Computed values

According to r²SCAN on PBEsol geometries, interstitial H at the ⟨100⟩ edge dislocation in W (Im-3m) (Burgers vector ⟨100⟩, line along ⟨011⟩, glide plane (011), one defect per 8.9 Å of line) (remark: this method missed its lab check) has a defect–dislocation interaction energy, with attraction counted as positive of 1.33 eV.
At the PBEsol level, Ru-site Ar at an ⟨a⟩ edge dislocation of the prismatic slip system in ruthenium (P6_3/mmc, no. 194) (1/3⟨11-20⟩(1-100) slip system, line direction ξ = [0001], 1 defect per 8.5 Å of line length) (remark: the same calculation in r2SCAN missed its lab check in other metals) shows a defect–dislocation interaction energy, with attraction counted as positive of 3.48 eV.
According to r²SCAN on PBEsol geometries, N interstitial at the 1/2⟨111⟩ 71° mixed dislocation in molybdenum (Im-3m, no. 229) (dislocation with b = 1/2⟨111⟩ lying along ⟨111⟩ in the (110) slip plane, defect–image distance 8.1 Å along the line) (remark: this method missed its lab check in other metals) has a defect–dislocation interaction energy, with attraction counted as positive of 1.55 eV.
According to RPBE on PBEsol geometries, W on Rh's site at the 1/2⟨110⟩ edge dislocation in Rh (Fm-3m) (Burgers vector 1/2⟨110⟩, line along ⟨112⟩, glide plane (111), one defect per 9.3 Å of line) (remark: the same calculation in r2SCAN missed its lab check in other metals) has a defect–dislocation interaction energy, with attraction counted as positive of 0.23 eV.
At the r²SCAN on PBEsol geometries level, Ir-site Cr impurity at the edge dislocation (b = 1/2⟨110⟩) in iridium (Fm-3m, no. 225) (dislocation with b = 1/2⟨110⟩ lying along ⟨112⟩ in the (111) slip plane, defect–image distance 9.4 Å along the line) (remark: this method missed its lab check in other metals) shows a defect–dislocation interaction energy, with attraction counted as positive of 0.24 eV.
According to dielectric-dependent r²SCAN hybrid on r²SCAN geometries, N_As at the As core of the Lomer edge dislocation in gallium arsenide (F-43m, no. 216) (Burgers vector 1/2⟨110⟩, line along ⟨110⟩, glide plane (001), core structure: 5/7 ring, one defect per 16.0 Å of line) (remark: the same calculation in r2SCAN missed its lab check in Si; the crystal between the cell's cores is strongly sheared) has an E_b to the dislocation (q = 0, E_b > 0 attractive) of 1.82 eV.
According to dielectric-dependent r²SCAN hybrid on r²SCAN geometries, the Si vacancy at the Si-core 30° Shockley partial in the basal plane of silicon carbide (P6_3mc, no. 186) (4H polytype, Burgers vector 1/3⟨1-100⟩, line along ⟨11-20⟩, glide plane (0001), core structure: glide set, with its core atoms paired along the line, one defect per 12.3 Å of line) (remark: the same calculation in r2SCAN missed its lab check in Si; a neighbour fills the vacancy at the core or in the bulk) has an E_b to the dislocation (q = +1, E_b > 0 attractive) of 2.32 eV.
According to HSE06 on r²SCAN geometries, Ni replacing Ga at an edge-type threading dislocation with an a-type Burgers vector in gallium nitride (P6_3mc, no. 186) (Burgers vector 1/3⟨11-20⟩, line along [0001], glide plane (1-100), core structure: 5/7 ring, one defect per 10.4 Å of line) (remark: the same calculation in r2SCAN missed its lab check in Si) has a defect–dislocation binding energy (>0 attractive), Fermi level 51% up the band gap, core charge +1, bulk charge 0 of 2.08 eV and an E_b to the dislocation (q = 0, E_b > 0 attractive) of 2.03 eV.
At the HSE06 on r²SCAN geometries level, tungsten interstitial at the 90° Shockley partial in silicon (Fd-3m, no. 227) (Burgers vector 1/6⟨112⟩, line along ⟨110⟩, glide plane (111), core structure: glide set, with the double-period reconstruction, one defect per 15.4 Å of line) (remark: the same calculation in r2SCAN missed its lab check) shows an E_b to the dislocation (q = 0, E_b > 0 attractive) of 0.50 eV and an E_b to the dislocation (q = +1, E_b > 0 attractive) of 0.46 eV.
At the r²SCAN on PBEsol geometries level, Bi on Al's site at the 1/2⟨110⟩ edge dislocation in Al (Fm-3m) (Burgers vector 1/2⟨110⟩, line along ⟨112⟩, glide plane (111), one defect per 9.8 Å of line) (remark: this method missed its lab check) shows a defect–dislocation interaction energy, with attraction counted as positive of 1.03 eV.
At the r²SCAN on PBEsol geometries level, interstitial F at the 1/2⟨110⟩ 60° dislocation in Cu (Fm-3m) (Burgers vector 1/2⟨110⟩, line along ⟨110⟩, glide plane (111), one defect per 7.6 Å of line) (remark: this method missed its lab check) shows a defect–dislocation interaction energy, with attraction counted as positive of 1.14 eV.
At the HSE06 on r²SCAN geometries level, Sn on Ge's site at the 90° Shockley partial in Ge (Fd-3m) (Burgers vector 1/6⟨112⟩, line along ⟨110⟩, glide plane (111), core structure: glide set, with the double-period reconstruction, one defect per 16.1 Å of line) (remark: the same calculation in r2SCAN missed its lab check in Si; an electronic state is unsure) shows an E_b to the dislocation (q = 0, E_b > 0 attractive) of 0.36 eV.
According to r²SCAN, N-site O at an a+c mixed threading dislocation (TMD) in aluminum nitride (P6_3mc, no. 186) (Burgers vector b = 1/3⟨11-23⟩, ξ ∥ [0001], glide plane (1-100), most stable core structure found, defect spacing of 10.0 Å along the dislocation line) (remark: this method missed its lab check in Si; may not be converged with the cell's size) has an E_b to the dislocation (q = +1, E_b > 0 attractive) of 1.67 eV, an E_b to the dislocation (q = 0, E_b > 0 attractive) of 3.16 eV and an E_b to the dislocation (q = -1, E_b > 0 attractive) of 4.67 eV.
According to r²SCAN on RPBE geometries, W on Co's site at the prismatic ⟨a⟩ edge dislocation in Co (P63/mmc) (Burgers vector 1/3⟨11-20⟩, line along [0001], glide plane (1-100), one defect per 8.2 Å of line) (remark: this method missed its lab check in other metals; relaxed with another moment than this method's; this method wrongly puts fcc cobalt below hcp) has a defect–dislocation interaction energy, with attraction counted as positive of 0.63 eV.